We ran GGA-PBEsol on a two-dimensional (2D) nanosheet of Ta2Sn2Se5S3 and found that its density of states within about 0.4 eV of the Fermi level is 0.338 states/eV per atom and its energy of mixing from TaSnS4 and TaSnSe4 as such sheets is -7.652 meV/atom.